DFT results

Calculations on an ordered monolayer of the alcohol C8H18O (R-OH → RO* + H*, R = octyl, H* on a surface anion) on clean AlN(10-10) (areal density 2.59 nm⁻², 2-molecule supercell) with optB88-vdW on rev-vdW-DF2 geometries (remark: not checked against measurements) yield a monolayer formation energy per molecule from the uncoated substrate and the vapor (negative values favorable) of -4.04 eV.
Calculations on an ordered monolayer of the alcohol C10H5F17O (R-OH → RO* + H*, R = 1H,1H,2H,2H-perfluorodecyl, H* on a surface anion) on clean GaN(10-10) (areal density 3.04 nm⁻², 1-molecule supercell) with optB88-vdW on rev-vdW-DF2 geometries (remark: not checked against measurements) yield a monolayer formation energy per molecule from the uncoated substrate and the vapor (negative values favorable) of -3.67 eV.
With rev-vdW-DF2, we obtain for an ordered monolayer of the phosphonic acid C6H7O3P (R-PO(OH)2 → RPO3H* + H*, R = phenyl, H* on a surface anion) on uncoated rutile-phase SnO2(110) (areal density 2.33 nm⁻², 1-molecule supercell) (remark: not checked against measurements; sensitive to the slab's thickness; protons moved, so the layer isn't quite the equation's product) a monolayer formation energy per molecule from the uncoated substrate and the vapor (negative values favorable) of -3.90 eV and a ΔE_rxn per unit area (vs uncoated surface + gas, negative if exothermic) of -9.1 eV/nm².